rSCAN run on ZrSnO4 (Pnc2), on the lattice of TiSnO4 finished: calculated band-gap energy = 4.4 eV
DFT-PBEsol run on RhCo (R-3m), -1% uniaxial strain along [1-100] finished: calculated band-gap energy = 0.0 eV
MACE-MPA-0 (machine-learned potential) run on NbMoNi6 (P-6m2) finished: K0 = 217 GPa
DFT-PBE run on Mn5Ge2Si (Pbam) finished: V/N = 12 Å^3/atom
hybrid DFT (HSE06) run on ordered CuGa0.5Al0.5O2 (P-3m1), on the lattice of Cu2InAlO4 finished: calculated direct band gap = 3.357 eV
PBE+D3 run on ordered InSe0.5S0.5 (P-3m1) finished: electron effective mass = 0.09 m_e
DFT (LDA) run on ordered Hf0.25Ti0.75O2 (P-4m2) (remark: doubtful: it includes the strain energy of another functional's geometry) finished: E_f = -3.5 eV atom⁻¹
MACE-MPA-0 (machine-learned potential) run on InLiO (P4/mmm) finished: Voigt–Reuss–Hill shear modulus = 31.24 GPa, Young's modulus (Voigt–Reuss–Hill average) = 81.83 GPa, maximum zone-centre vibrational frequency of the computational cell = 362.3 1/cm